DFT results

formula & space group & case & functional & remark & result \\
\hline
SrAgCrSe3 & P21/m & neutral Se-on-Ag antisite, 24-atom cell & r2SCAN+rVV10 & doubtful: the moment doesn't fit the electron count, so bands are partly filled on this k-mesh & total spin magnetic moment of the cell 12.33 μ_B; maximum spin magnetic moment on a single atom 3.160 μ_B \\
rhombohedral Pb$_{4}$SSe$_{2}$Te & R3m, #160 & Na atom occupying a Pb lattice site (next to 3 Se and 3 Te), 1 of 16 replaced & optB86b-vdW & doubtful: it includes the strain energy of another functional's geometry & energy of substitution -0.4 eV \\
monoclinic SnTiS$_{4}$(001) slab & P2$_{1}$/c, #14 & 9.1 Å thick film & r2SCAN+SOC & - & electron affinity χ 5.1 eV \\
tetragonal ZrMgN$_{2}$(110) slab & I4$_{1}$/amd, #141 & 4.7 Å thick film & HISS & - & electron affinity χ 3.0 eV \\
trigonal AgRh$_{2}$Sr$_{6}$(10$\bar{1}$1) slab & P$\bar{3}$1m, #162 & 9.5 Å thick film & r²SCAN & - & average nearest-neighbour interatomic distance 2.902 Å; separation of the film's two opposite outermost atomic planes 8.070 Å; minimum distance between any two atoms 2.773 Å \\
Pt9CuZn2 & P4/mmm & - & GGA-PBEsol & - & bulk modulus 250 GPa \\
hexagonal AlCa$_{3}$Na$_{3}$Sb$_{4}$ & P6$_{3}$mc, #186 & Sc atom occupying a Ca lattice site, 1 of 12 replaced & r2SCAN+D3(BJ)-ATM & doubtful & total spin magnetic moment of the cell 0.500 μ_B; maximum spin magnetic moment on a single atom 0.358 μ_B \\
rhombohedral CuIrBa$_{2}$ & R3m, #160 & - & LDA & - & DOS within ~0.4 eV of E$_{F}$ 0.705 states/eV per atom \\
orthorhombic Na$_{2}$Co$_{2}$CaBa$_{3}$N$_{2}$ & Fmmm, #69 & - & AM05 & - & DOS within ~0.4 eV of E$_{F}$ 0.595 states/eV per atom \\
InAuTe$_{2}$ & - & neutral Au monovacancy in a sheet, 32 atoms per supercell & r2SCAN+D3(BJ) & - & total spin magnetic moment of the cell 1 μ_B; maximum spin magnetic moment on a single atom 0.297 μ_B \\
monoclinic Mo$_{3}$Ti$_{5}$C$_{2}$N$_{2}$ & C2, #5 & - & BEEF-vdW & - & DOS within ~0.4 eV of E$_{F}$ 0.686 states/eV per atom \\
rhombohedral Sn$_{2}$Pb$_{3}$Se$_{4}$Te(11$\bar{2}$0) slab & R3m, #160 & 6.5 Å thick film & HSE & - & average nearest-neighbour interatomic distance 2.744 Å; separation of the film's two opposite outermost atomic planes 4.599 Å; minimum distance between any two atoms 2.512 Å \\
Zr$_{3}$Fe$_{2}$Si$_{4}$ & - & film with its surfaces parallel to the (010) planes, slab thickness of about 8 Å, surface indexed in the ordered cell & GGA-PBEsol & - & work function 4.4 eV \\
In3AlN4 & Pc & - & LDA & - & calculated maximum bandgap in the neighbourhood of the Fermi energy 0.474 eV; calculated energy gap between occupied and unoccupied states 0.474 eV \\
trigonal BiInAu$_{2}$Sn & P3m1, #156 & - & HSE & - & DOS within ~0.4 eV of E$_{F}$ 0.341 states/eV per atom \\
tetragonal SnZnNa$_{2}$Te$_{4}$ & I$\bar{4}$, #82 & - & LDA & - & calculated maximum bandgap in the neighbourhood of the Fermi energy 1.034 eV; calculated energy gap between occupied and unoccupied states 1.034 eV \\
La5CSe4 & I4 & neutral H interstitial, 40-atom cell & r²SCAN & - & DOS within ~0.4 eV of E$_{F}$ 0.463 states/eV per atom \\
tetragonal SnNbY & P4/nmm, #129 & neutral Sn monovacancy, 24-atom cell, chemical potentials of the pure elements & LDA & doubtful: it includes the strain energy of another functional's geometry & E$_{f}$ 4.1 eV \\
Bi$_{2}$PdLa & - & film with its surfaces parallel to the (101) planes, ~8 Å thick, indexed on the ordered crystal's axes, outermost Bi replaced by As & GGA-PBEsol & - & work function 4.1 eV \\
Sc4TiO4Se4 & C2/m & (001) surface, 16.2 Å film & HSEsol & - & calculated electronic band gap 0.0 eV \\
tetragonal NiIr$_{3}$Sc$_{4}$ & I4/mmm, #139 & Ru atom occupying an Ir lattice site (site 1 of 2), 1 of 12 replaced & HSE & - & energy of substitution 0.8 eV \\
Ga$_{2}$Ag$_{2}$MgSr & - & film with its surfaces parallel to the (10$\bar{1}$0) planes, ≈12 Å thick, Ag → Zn substitution at the outermost Ag sites & GGA-PBEsol & - & average nearest-neighbour interatomic distance 2.734 Å; thickness excluding van der Waals radii 10.36 Å; substituent–host nearest-neighbor distance in the film 2.476 Å \\
TiNiCu2 & - & (001) film, about 10 Å thick ({001} on the underlying tetragonal axes), with Co for the outermost Cu & SOGGA & - & DOS within ~0.2 eV of E$_{F}$ 0.686 states/eV per atom \\
Ce4Cu3PtIn2 & Amm2 & - & HSE & doubtful: the average over energy may be far from the value at the Fermi level itself, and can even change the other way & DOS within ~0.4 eV of E$_{F}$ 1.314 states/eV per atom \\